DFT results

* C4H6N4O3Se2 (space group #2), -1.6% biaxial strain in the (100) plane: HISS calculated Eg 4.65 eV
* LiCrTe2 (space group #166): HSE06 enthalpy of formation -0.63 eV/atom
* langasite-type Ba3Fe3Si2TaO14, spins parallel: PBEsol+U maximum site-projected spin moment 3.709 μB
* In3Ga4AlAs8 (space group #6): r2SCAN enthalpy of formation -0.42 eV/atom